Computed values

Formula & System & Functional & Remark & Principal ²⁵Mg hyperfine value (smallest in size) [MHz] & Principal ²⁵Mg hyperfine value (middle in size) [MHz] & Principal ²⁵Mg hyperfine value (largest in size) [MHz] \\
\hline
MgO & gold substituting for magnesium, charge +1, spin 1, about Oh symmetry, nucleus: Mg with 6 O at 2.07 to 2.14 Å, 3.02 Å from the atom with the most spin, mean of 12 alike & HSE06 & the isotropic part lacks core polarization & 0.29 & 0.53 & 0.60 \\